Compound & Symmetry & Case & Theory & Remark & Result & experiment \\
\hline
ordered Ge₀.₅Si₀.₅O₂ & I4̄, No. 82 & +2.4% isotropic strain within the (110) plane & r2SCAN & - & V/N 16 Å³/atom & - \\
indium metal & I4/mmm, No. 139 & - & PBEsol & doubtful: the k-mesh, or the interpolation on it, may be too coarse & average nearest-neighbour interatomic distance 3.251 Å; unit-cell parameter a 3.469 Å; lattice constant c 4.267 Å; avg. NN distance at the In site (10 neighbors) 3.294 Å & a = 3.252, c = 4.946 Å (tetragonal, 299 K) \\